polar orthorhombic (Pca21) ZrO2 with Tm on 18.8% of the cation sites and compensating vacancies on 4.69% of the O sites, stress-free, one quasi-random Zr26Tm6O61 cell; r2SCAN+rVV10 (remark: the polar phase is strongly distorted); effective coordination number of Tm 6.8; mean bond length of Tm 2.282 Å; effective coordination number of Zr 6.5; mean bond length of Zr 2.137 Å; effective coordination number of O 3.4; mean bond length of O 2.157 Å